Calculated properties

crystal & space group & system & method & remark & result \\
\hline
InAlP2 & P-4m2 & interstitial Ru & HSE06 & a lower state may be missing; less sure for a partly filled d or f shell; this method missed its lab check & ε(2+/+) − E$_v$ 0.53 eV; E$_c$ − ε(2+/+) 1.74 eV; ε(+/0) − E$_v$ 1.06 eV; donor ionization energy (+/0) 1.21 eV \\
interstitial H in the HfO$_2$/Ge(001) interface region & - & 0.5 Å into the Ge from interface 2, the lower (001) face of Ge against HfO2, bonded to 1 O at charge +1, bonded to 1 O at charge -1 & HSE06 & one site in one model; one charge is only metastable; its depth differs with its charge; this method missed its lab check & (+1/0) charge transition level above the Ge VBM 3.23 eV; (+1/0) charge transition level below the CBM of Ge -2.57 eV; ε(+1/0) − E$_{VBM}$, a-HfO$_2$ 5.03 eV; E$_C$ − E$_t$ (+1/0, a-HfO$_2$) 0.53 eV \\
gaseous SnEt & - & name: ethyltin & G0W0@ωB97X-D3(BJ)//ωB97X-D3(BJ) & not checked against measurements & IE of occupied level 7, numbered from the top with degenerate levels merged 13.7 eV; IE of occupied level 8, numbered from the top with degenerate levels merged 14.8 eV; IE of occupied level 9, numbered from the top with degenerate levels merged 14.9 eV; IE of occupied level 10, numbered from the top with degenerate levels merged 15.1 eV; IE of occupied level 11, numbered from the top with degenerate levels merged 20.0 eV; IE of occupied level 12, numbered from the top with degenerate levels merged 23.8 eV \\
amorphous oxide with a metal composition of In:Ga:Zn = 2:1:2 & - & Ga atom (bonded to 4 O; to 5 O without the defect; 3.87 Å from the defect) at interstitial H (charge +1; as a hydroxyl; nearest metals Zn at 2.5 Å, In at 2.7 Å, Zn at 2.7 Å, In at 2.8 Å and In at 3.5 Å) & LAK on r2SCAN geometries & such values missed their lab check; a learned potential made the glass; includes a lasting rearrangement of the glass; the sign means little, as η is near 1 & ⁷¹Ga quadrupolar coupling constant C_Q -20.1 MHz \\
luzonite Ga$_{0.75}$Al$_{0.25}$As & P$\bar{4}$3m & In-for-Al substitution (In$_{\mathrm{Al}}$), ordered alloy, elemental reference states for all atomic chemical potentials & rev-vdW-DF2 with HSE06 band edges & not checked against measurements & formation energy (E$_F$ = E$_g$/2) 0.87 eV; stable charge state q at midgap E$_F$ 0.00 e \\
α-aluminium trifluoride & R$\bar{3}$c & Se-for-F substitution (Se$_{\mathrm{F}}$) & DD-RSH-CAM & the host's gap may be too wide; this method missed its lab check & ε(3+/+) − E$_v$ 6.35 eV; E$_c$ − ε(3+/+) 9.18 eV; ε(+/0) − E$_v$ 7.43 eV; donor ionization energy (+/0) 8.10 eV; acceptor ionization energy (0/-) 10.06 eV; E$_c$ − ε(0/-) 5.46 eV \\
zinc-blende gallium monoarsenide & - & defect pair of a Ga antisite on the As site and a Te-for-As substitution (Ga$_{\mathrm{As}}$–Te$_{\mathrm{As}}$), charge 0, spin 1/2, about Cs symmetry, nucleus: Ga with 4 As at 2.46 Å, 6.18 Å from the atom with the most spin & PBEsol on HSE06 geometries & - & Voronoi atomic spin population ρ 0.022 electrons \\
h-boron nitride & P6$_3$/mmc & defect pair of a Be-for-B substitution and a N antisite on the B site (Be$_{\mathrm{B}}$–N$_{\mathrm{B}}$), at the measured lattice, charge +1, atom: Be with 3 N at 1.52 to 1.62 Å, part of the defect & PBEsol ΔSCF on r2SCAN geometries & such values missed their lab check, which had only other elements & Be 1s core-level shift with respect to Be_B in the -1 charge state 2.69 eV \\
bixbyite diindium trioxide & - & Ag-for-In substitution (Ag$_{\mathrm{In}}$), charge -1, spin 1/2, on the In site with 6 O at a mean 2.19 Å, about C2 symmetry, nucleus: In with 6 O at 2.13 to 2.25 Å, 3.43 Å from the atom with the most spin, mean of 2 alike & HSE06 & - & e²Qq/h of ¹¹⁵In 161 MHz; asymmetry of the EFG tensor 0.72; Voronoi atomic spin population ρ -0.001 electrons; s-projected spin magnetization within the atom's PAW sphere -0.001 electrons; atomic p spin population ρ$_p$ (PAW sphere) -0.001 electrons \\
amorphous gallium zinc oxide with an atomic Ga:Zn ratio of 1:2 & - & O atom (bonded to 4 Zn; 3.22 Å from the defect) at an O vacancy holding one H (charge +1; as H on metal; the missing O was bonded to 1 Ga and 3 Zn; nearest metals Zn at 1.8 Å, Zn at 1.9 Å, Zn at 2.8 Å, Ga at 3.0 Å and Zn at 3.2 Å) & LAK on r2SCAN geometries & such values missed their lab check; a learned potential made the glass; includes a lasting rearrangement of the glass & C_Q(¹⁷O) 2.51 MHz \\
tetragonal strontium titanium trioxide & I4/mcm & Mn-for-Ti substitution (Mn$_{\mathrm{Ti}}$), charge -1, spin 2, about C1 symmetry, nucleus: Mn with 6 O at 1.92 to 2.10 Å, part of the defect and with the most spin & r2SCAN on HSE06 geometries & transition-metal guests' couplings missed their lab check; some of the distortion may be the host's own; the orbital term is left out, and may be large & ⁵⁵Mn isotropic hyperfine coupling constant -110 MHz; ⁵⁵Mn anisotropic hyperfine coupling b (A∥ = a + 2b) 29.8 MHz \\
aqueous oxidation of the Si-Si bond of Si(NH2)3-SiH3 (a cluster model of silicon-rich nitride) by peracetic acid & - & 3 extra explicit H2O, [etchant] = 1 M, multistep oxidation pathway & r2SCAN-D4/SMD//B3LYP-D4 & this method missed its lab check & Gibbs energy of activation at 25 °C taken as the largest increase from the reactants or any preceding minimum 31.3 kJ/mol; lg(k/s⁻¹) per bond from Eyring theory at 25 °C and c(etchant) = 1 mol/L 7.3 \\
amorphous oxide with a metal composition of In:Ga:Zn = 10:1:1 & - & O atom (bonded to 3 In and 1 Zn; 3.42 Å from the defect) at an O vacancy holding one H (charge -1; as H on metal; the missing O was bonded to 4 In; nearest metals In at 1.7 Å, In at 1.9 Å, In at 2.6 Å, In at 2.6 Å and In at 4.0 Å) & r2SCAN & such values missed their lab check; a learned potential made the glass; it may ionize in a larger cell; metals trap two of the electrons, and in HSE06 such forms are almost never as stable as charge +1 & C_Q(¹⁷O) 2.84 MHz; asymmetry η$_Q$ of the quadrupole coupling tensor 0.84 \\
gas-phase oxidative addition of N$_2$H$_4$ to the N,N'-dimethylacetamidinate complex Ir(Me-amd)(CO)$_2$, forming Ir(Me-amd)(NH$_2$)$_2$(CO)$_2$ & - & Me-amd: N,N'-dimethylacetamidinate & PBE0-D3(BJ)//ωB97X-D3(BJ) & the same calculation in ωB97M-V missed its lab check on transition metals' reaction enthalpies & heat of reaction ΔH at 298 K -44.1 kJ/mol \\
reaction Si3H8* + Cl* → SiH3SiH2SiH2* + HCl* on Ru/Si-terminated CsCl-type RuSi(110) precovered with 7.2 Cl per nm² & - & simulation cell of 0.97 nm² in the surface plane & r2SCAN+rVV10//rev-vdW-DF2 & the same calculation in rev-vdW-DF2 missed its lab check on clean surfaces' barriers; an adsorbed state may be short-lived; the surface itself rearranges; the layer rearranges into a higher form than its reference, and a lower one may exist; the barrier may be too high, as the path starts above the reactants' lowest state; the barrier may be too low, as DFT didn't follow the whole path & activation barrier for the back reaction starting from separately adsorbed products 1.65 eV \\
Q³ α-cristobalite SiO$_2$(101) surface (4.9 SiOH nm⁻²) & - & band of the C-O stretch of CO bonded to Ru (the higher in wavenumber of 2 such; one mode per cell) at the reacting site after the step O-H* + RuCpEt(CO)2 → O-Ru(C5H5)(CO)2* + C2H6, lateral cell size 1.6 nm² & rev-vdW-DF2 & the product may have lower forms & bond length averaged over the stretching bonds 1.157 Å \\